Computed values

With vdW-DF-cx, we obtain for the (0001) facet of hexagonal YH3O3 (8.7 Å thick layer) an electron affinity χ of 1.22 eV.
Calculations on the (10-11) facet of YCr6Ge6 (P6/mmm) (3.9 Å thick layer) with DFT (PBEsol) yield a surface energy per unit area of 1.70 J m⁻².
Calculations on Y2PTe (R-3m) with HSE06 hybrid DFT yield a single-crystal elastic constant C33 of 127.4 GPa, a single-crystal elastic constant C44 of 62.62 GPa and a Poisson's ratio νH in the Hill approximation of 0.232.
Calculations on AgInGeO4 (I-4) with DFT (PBEsol) yield a minimum optical phonon frequency ω_min at the Γ point (imaginary modes negative) of 45.08 cm^-1.
With DFT-LDA, we obtain for L12 Fe3Ga a density of states within about 0.4 eV of the Fermi energy of 0.808 states/eV per atom, a near-EF spin polarization of -17.23 % and a maximum local spin moment of 2.289 μ_B. In experiments on Fe3Ga (Fm-3m), the ordered moment is 1.5 μB (for Fe, 298 K, site A).
Calculations on RbSrCl3 (P4/mbm) with PET-OMat-S+D3(BJ) (machine-learned potential) yield a mean atomic volume of 33.7 Å³/atom.
With r2SCAN meta-GGA, we obtain for Fe3CoNi12 (Amm2) a density of states within about 0.4 eV of the Fermi energy of 0.741 states/eV per atom, a near-EF spin polarization of -64.16 %, a maximum local spin moment of 3.187 μ_B and an excess enthalpy over a mechanical mixture of I4/mmm CoNi3 and I4/mmm FeNi3 of -0.077 meV per atom.
Calculations on Ni4Cu3Al7 (Amm2) with HSE06 hybrid DFT yield a density of states within about 0.4 eV of the Fermi energy of 0.199 states/eV per atom.